Calculated properties

compound  system  method  result
pair of neutral Nb and In atoms in vacuum  spin treatment: unrestricted, state: lowest found  scalar-relativistic r2SCAN  expectation value of S² (1.4 Å apart) 2.10; expectation value of S² (1.5 Å apart) 2.10; expectation value of S² (1.6 Å apart) 6.06; expectation value of S² (1.8 Å apart) 2.05; expectation value of S² (2 Å apart) 12.01; expectation value of S² (2.2 Å apart) 12.01
pair of neutral C and Ba atoms in vacuum  spin treatment: unrestricted, state: lowest found  scalar-relativistic r2SCAN  expectation value of S² (0.15 Å apart) 2.00; expectation value of S² (0.2 Å apart) 2.00; expectation value of S² (0.25 Å apart) 2.00; expectation value of S² (0.3 Å apart) 0.00; expectation value of S² (0.35 Å apart) 0.00; expectation value of S² (0.4 Å apart) 0.00
pair of neutral S and K atoms in vacuum  spin treatment: unrestricted, state: lowest found  scalar-relativistic r2SCAN  expectation value of S² (1.6 Å apart) 0.75; expectation value of S² (1.8 Å apart) 0.76; expectation value of S² (2 Å apart) 0.76; expectation value of S² (2.2 Å apart) 0.76
pair of neutral Kr and Bi atoms in vacuum  spin treatment: unrestricted, state: lowest found  scalar-relativistic r2SCAN  expectation value of S² (3.75 Å apart) 3.75
an isolated pair of neutral H and Ge atoms  lowest electronic state found, spin-unrestricted  scalar-relativistic r2SCAN  expectation value of S² (1.2 Å apart) 0.76; expectation value of S² (1.3 Å apart) 0.76
pair of neutral Ca and Zr atoms in vacuum  spin treatment: unrestricted, state: lowest found  scalar-relativistic r2SCAN  expectation value of S² (1.2 Å apart) 6.01; expectation value of S² (1.3 Å apart) 6.01; expectation value of S² (1.4 Å apart) 6.01; expectation value of S² (1.5 Å apart) 6.02; expectation value of S² (1.6 Å apart) 6.02; expectation value of S² (1.8 Å apart) 6.06
an isolated pair of neutral K and Ru atoms  lowest electronic state found, spin-unrestricted  scalar-relativistic r2SCAN  expectation value of S² (0.6 Å apart) 0.75; expectation value of S² (0.7 Å apart) 0.75; expectation value of S² (0.8 Å apart) 0.75; expectation value of S² (0.9 Å apart) 0.76; expectation value of S² (1 Å apart) 0.75; expectation value of S² (1.1 Å apart) 0.75
pair of neutral Kr and Cd atoms in vacuum  spin treatment: unrestricted, state: lowest found  scalar-relativistic r2SCAN  expectation value of S² (0.7 Å apart) 2.01; expectation value of S² (0.8 Å apart) 0.00; expectation value of S² (0.9 Å apart) 0.00; expectation value of S² (1 Å apart) 0.00; expectation value of S² (1.1 Å apart) 0.00; expectation value of S² (1.2 Å apart) 0.00
pair of neutral Si and Cr atoms in vacuum  spin treatment: unrestricted, state: lowest found  scalar-relativistic r2SCAN  expectation value of S² (0.15 Å apart) 0.00; expectation value of S² (0.2 Å apart) 0.00; expectation value of S² (0.25 Å apart) 0.00; expectation value of S² (0.3 Å apart) 2.01; expectation value of S² (0.35 Å apart) 0.00; expectation value of S² (0.4 Å apart) 0.00
pair of neutral B and C atoms in vacuum  spin treatment: unrestricted, state: lowest found  scalar-relativistic r2SCAN  expectation value of S² (0.05 Å apart) 0.75; expectation value of S² (0.07 Å apart) 0.75; expectation value of S² (0.1 Å apart) 0.75; expectation value of S² (0.125 Å apart) 0.75; expectation value of S² (0.15 Å apart) 0.75; expectation value of S² (0.2 Å apart) 0.75
an isolated pair of neutral Tc and I atoms  lowest electronic state found, spin-unrestricted  scalar-relativistic r2SCAN  expectation value of S² (0.8 Å apart) 2.01; expectation value of S² (0.9 Å apart) 2.01; expectation value of S² (1 Å apart) 2.01; expectation value of S² (1.1 Å apart) 2.01; expectation value of S² (1.2 Å apart) 2.03; expectation value of S² (1.3 Å apart) 2.01
pair of neutral Zn and Au atoms in vacuum  spin treatment: unrestricted, state: lowest found  scalar-relativistic r2SCAN  expectation value of S² (1.4 Å apart) 0.76; expectation value of S² (1.5 Å apart) 0.76; expectation value of S² (1.6 Å apart) 0.76; expectation value of S² (1.8 Å apart) 0.76; expectation value of S² (2 Å apart) 0.76; expectation value of S² (2.2 Å apart) 0.76
pair of neutral Cd and Bi atoms in vacuum  spin treatment: unrestricted, state: lowest found  scalar-relativistic r2SCAN  expectation value of S² (0.9 Å apart) 0.75; expectation value of S² (1 Å apart) 0.75; expectation value of S² (1.1 Å apart) 0.76; expectation value of S² (1.2 Å apart) 0.76; expectation value of S² (1.3 Å apart) 0.76; expectation value of S² (1.4 Å apart) 0.76
an isolated pair of neutral Tc and Hg atoms  lowest electronic state found, spin-unrestricted  scalar-relativistic r2SCAN  expectation value of S² (0.4 Å apart) 3.76; expectation value of S² (0.45 Å apart) 4.57; expectation value of S² (0.5 Å apart) 0.75; expectation value of S² (0.6 Å apart) 0.77; expectation value of S² (0.7 Å apart) 0.77; expectation value of S² (0.8 Å apart) 3.76
pair of neutral Cl and Mn atoms in vacuum  spin treatment: unrestricted, state: lowest found  scalar-relativistic r2SCAN  expectation value of S² (0.2 Å apart) 0.00; expectation value of S² (0.25 Å apart) 2.01; expectation value of S² (0.3 Å apart) 2.01; expectation value of S² (0.35 Å apart) 2.01; expectation value of S² (0.4 Å apart) 2.00; expectation value of S² (0.45 Å apart) 0.00
pair of neutral H and Xe atoms in vacuum  spin treatment: unrestricted, state: lowest found  scalar-relativistic r2SCAN  expectation value of S² (0.05 Å apart) 0.75; expectation value of S² (0.07 Å apart) 0.75; expectation value of S² (0.1 Å apart) 0.75; expectation value of S² (0.125 Å apart) 0.75; expectation value of S² (0.15 Å apart) 0.75; expectation value of S² (0.2 Å apart) 0.75